Computed values

Compound, Space group, Theory, Bulk resistivity times mean free path along the axis where the product is largest [×10⁻¹⁶ Ω m²]
Mg2Pd3Ag2, R-3m, r2SCAN, 15.4
SrMgPt, Pnma, r2SCAN, 27.8